LAK on r2SCAN geometries predicts that an O atom (bonded to 2 In, 1 Ga and 1 Zn; 3.36 Å from the defect) at an O vacancy (charge 0; the missing O was bonded to 2 In and 2 Zn; nearest metals In at 1.4 Å, Zn at 2.0 Å, Zn at 2.0 Å, Zn at 3.3 Å and Ga at 3.3 Å) in a-InGaZnO4 obtained at a quenching rate of 270 K ps⁻¹ (remark: such values missed their lab check; a learned potential made the glass; the structure isn't a minimum in HSE06; includes a lasting rearrangement of the glass) has a ¹⁷O QCC (C_Q) of 2.73 MHz.